At the optB88-vdW//rev-vdW-DF2 level, CH2CH2I* on Br-precovered Mo(110), 5.3 Br nm⁻² (surface cell area 1.12 nm²) (remark: the same calculation in rev-vdW-DF2 missed its lab check on clean surfaces; the layer rearranges into a higher form than its reference, and a lower one may exist; an adsorbed state may be short-lived) shows a formation energy (against CH4(g), HI(g) and H2(g)) of 1.02 eV and a change in adsorption energy from the clean surface (positive if weaker) of 0.17 eV. At the r2SCAN on r2SCAN+rVV10 geometries level, an F atom (in F5Mo; bonded to Mo, and to Hf of the surface) of reacted MoF6 (split into F5MoO (with O from the slab, on Hf) and F (on Hf)) on hydroxylated monoclinic HfO2(001) surface (7.6 bridging OH/nm²) (adsorption density 0.95 nm⁻²) (remark: other products may be lower) shows a Bader charge of F (ground state) of -0.77 e, a Bader charge of F (with the core hole, counting its charge) of -0.02 e and an adsorbate's gain of Bader electrons with the core hole (which overstates the charge transfer) of 0.32. According to r2SCAN molecular dynamics, the recoil ejection of TiCl2 from the surface of (100) surface of TiN, initially bare, where 2.8 N per nm² are each replaced by 3 Cl (collective outward surface-normal recoil of 11.29 eV on TiCl2 with its co-shared ligands, 3 Ti-N and 5 Cl-Ti substrate bonds, Ti 2.69 Å below the highest atom, 0.71 nm² cell, 0 K, one trajectory) has a force pulling the TiCl2 back (at 13.69 fs) of 5.12 eV/Å, a force pulling the TiCl2 back (at 27.9 fs) of 4.41 eV/Å, a force pulling the TiCl2 back (at 43.75 fs) of 3.47 eV/Å, a force pulling the TiCl2 back (at 60.03 fs) of 2.38 eV/Å, a force pulling the TiCl2 back (at 84.21 fs) of 1.03 eV/Å and a force pulling the TiCl2 back (at 108.21 fs) of 0.57 eV/Å. At the DLPNO-CCSD(T)/CBS//B3LYP-D4 plus ωB97M-V/SMD solvation level, the aqueous oxidation of the Si-H bond of SiH(NH2)2-H (a cluster model of hydrogen-rich nitride or polysilazane) by HO2⁻ (3 further explicit waters, etchant at 1 mol/L, multistep oxidation) (remark: this method missed its lab check) shows a Gibbs energy of the reactant complex relative to the separated reactants (25 °C) of 16.7 kJ/mol, a Gibbs energy of the first transition state relative to the separated reactants (Si-O forms and H transfer, 25 °C) of 44.1 kJ/mol, a Gibbs energy of the first intermediate relative to the separated reactants (adduct, 25 °C) of 23.4 kJ/mol, a Gibbs energy of the second transition state relative to the separated reactants (H transfer, 25 °C) of 30.2 kJ/mol, a Gibbs energy of the second intermediate relative to the separated reactants (adduct, 25 °C) of -0.5 kJ/mol and a Gibbs energy of the third transition state relative to the separated reactants (Si-O forms and 2 H transfers, 25 °C) of 66.4 kJ/mol. According to DFT (r2SCAN), an O atom (neighbours Ga at 1.93 Å (which has 4 O), Zn at 2.01 Å (4 O), Zn at 2.08 Å (4 O), In at 2.18 Å (5 O); 2.56 Å from the defect) at an O vacancy holding two H (charge 0; as two H on metals; the missing O was bonded to 3 In and 1 Ga; nearest metals Ga at 1.9 Å, In at 2.3 Å, In at 2.4 Å, In at 2.8 Å and Zn at 3.3 Å) in reduced-density amorphous InGaZnO4 (ρ = 5.53 g cm⁻³) (remark: such values missed their lab check; a learned potential made the glass; includes a lasting rearrangement of the glass; the sign means little, as η is near 1) has a quadrupole coupling C_Q of ¹⁷O of -2.35 MHz and a field-gradient asymmetry η of 0.94. At the optB88-vdW//rev-vdW-DF2 level, the reaction Si3H8* → SiH3SiH2* + SiH3* on Si-terminated PtSi(011) (axes b < a < c) precovered with 15.8 Si per nm² (surface cell area 1.58 nm²) (remark: not checked against measurements; the surface itself rearranges; the layer rearranges into a lower form than its reference; the search may have missed a lower arrangement of the layer) shows a reaction energy (each species adsorbed separately) of -1.69 eV. According to r2SCAN molecular dynamics, the In recoil in InGaAs2 ([-0.52 -0.3 1] kick in CuAu-ordered zinc blende, 144-atom cell, T = 0 K, struck atom bonded to 4 As, 24° from the nearest bond, line passing 1.1 Å from the As atom 2.4 Å ahead) (remark: not checked against measurements) has an energy stored in the relaxed damage (after a recoil of 17.2 eV) of 5.08 eV. At the HSE06-D3(BJ)//r2SCAN+rVV10 level, the etch step (*Ge)2GeBr2 + H2O(g) → (*Ge)GeBr2(OH) + *GeH (H2O breaking the Ge-Ge back bond; once the site has reacted with 1 Br2) on (100) germanium with a 2×1 dimer reconstruction and every dimer atom singly Br-terminated (1.28 nm² surface cell) (remark: includes the strain of a crowded layer; its k-points omit Γ, so the gap may be too wide; one ligand starts as a bridge to another atom) shows a computed gap of the thin slab with its surface states (before the step) of 1.41 eV, a highest occupied level of the slab (before the step, relative to vacuum) of -6.20 eV and a lowest unoccupied level of the slab (before the step, relative to vacuum) of -4.79 eV. At the r2SCAN on HSE06 geometries level, the B–B complex (BAl–BAl) in wurtzite aluminium nitride (P6_3mc) (charge -1, spin 1/2, about C1 symmetry, nucleus: Al with 4 N at 1.88 to 1.93 Å, 2.47 Å from the atom with the most spin) (remark: this charge is never the stable one) shows a quadrupole coupling eQVzz/h of ²⁷Al of -2.05 MHz and a net spin on the atom (in its Voronoi cell) of 0.065 electrons. At the rev-vdW-DF2//r2SCAN+rVV10 level, the reaction H* + H* → H2(g) (recombinative desorption) at two top atoms that face each other across a trough (Ge-H and Sn-H) on H-covered Ge(110) (1.36 nm² cell) (remark: r2SCAN+rVV10 missed its lab check on barriers) shows an activation barrier of 0.93 eV, a reverse barrier (from the adsorbed products) of 0.11 eV and an overall barrier (largest rise from any state to a later one, desorption included) of 0.93 eV. According to HISS, an interface-adjacent O vacancy for o-Hf0.5Zr0.5O2(100) on a-Al2O3 (5.9 Å into orthorhombic Hf0.5Zr0.5O2 from interface 1, site bonded to 1 Hf + 2 Zr) (remark: one site in one model; the defect moves or rebonds away from this site; the same calculation in HSE06 missed its lab check) has a transition level above valence band of orthorhombic Hf0.5Zr0.5O2 (+2/0) of 5.14 eV. According to rev-vdW-DF2, the reaction MoF* → Mo* + F* on Si-terminated Mo3Si(110) precovered with 14.8 Si per nm² (surface cell area 1.35 nm²) (remark: this method puts whole depositions too far uphill; the surface itself rearranges; the layer rearranges into a higher form than its reference, and a lower one may exist; an adsorbed state may be short-lived; the layer has a lower arrangement that the search missed) has a reaction energy (each species adsorbed separately) of 0.15 eV.